Within r2SCAN, O vacancy in the vicinity of the a-SiO2/a-HfO2 interface (1.5 Å into the amorphous SiO2 from interface 1) (remark: one site in one model; the carrier is trapped on other atoms nearby; the same calculation in HSE06 missed its lab check) is found to have a (0/-1) charge transition level above the VBM of amorphous HfO2 of 4.44 eV.